Calculations on Lu4CNO2 in I4/mmm with PBEsol yield a phonon-limited resistivity at 300 K of 17.3 μΩ cm.
Calculations on Ta2WTiC2 in Pm with PBEsol yield a phonon-limited resistivity at 300 K of 34.3 μΩ cm.
Calculations on CaMgAl4 in F-43m with r²SCAN yield a phonon-limited resistivity at 300 K of 11.6 μΩ cm.
Calculations on Rh3In2S2 in R-3m with PBEsol yield a phonon-limited resistivity at 300 K of 60.8 μΩ cm.